Computed values

Calculations on the reaction H(g) + CH3* → CH2* + H2(g) (abstraction by a radical) at a surface C atom on otherwise H-covered diamond(001)-2×1 (with an H-terminated C neighbour, 1.01 nm² supercell) with transition-state theory on ωB97M-V//r²SCAN+rVV10 (remark: r2SCAN+rVV10 missed its lab check on barriers) yield a log₁₀ of the rate of crossing the barrier from the gas, per free site, in s⁻¹, at p = 1 Torr and T = 700 °C of 3.3, a log₁₀ of the rate of crossing the barrier from the gas, per free site, in s⁻¹, at p = 1 Torr and T = 900 °C of 3.6 and a log₁₀ of the rate of crossing the barrier from the gas, per free site, in s⁻¹, at p = 1 Torr and T = 1100 °C of 3.9.